PBEsol on r²SCAN+rVV10 geometries predicts that a free-standing (112) film of 10 cation layers cut from tetragonal (P42/nmc) ZrO2 (indexed on a 3.6 × 3.6 × 5.2 Å cell, bare) (remark: not checked against measurements; it may have no barrier to the lower form; only metastable) has a specific surface energy (mean of both faces) of 1.6 J/m², an E_rel (reference: bulk monoclinic P21/c) of 439.6 meV per cation and an unsigned vacuum potential jump ΔV_vac between opposite faces of 0.00 eV.
LDA on r²SCAN+rVV10 geometries gives a free-standing (110) film of 8 cation layers cut from monoclinic (P21/c) Hf0.5Zr0.5O2 (Hf and Zr in alternate planes, with 3 × (O added as a peroxide) on each face per 38 Å² cell) (remark: not checked against measurements) a specific surface energy (mean of both faces, relative to the crystal and free O2 at 0 K) of 1.8 J/m², an E_form from bulk monoclinic P21/c and free molecular O2 at 0 K of 526.5 meV per cation, an energy of the uncleaved crystal above the bulk monoclinic phase (space group P21/c) of 0.3 meV per cation, a ΔE_rxn for bare film + O2 → surface peroxide, per O added (negative if exothermic) of 0.101 eV and an unsigned vacuum potential jump ΔV_vac between opposite faces of 0.45 eV.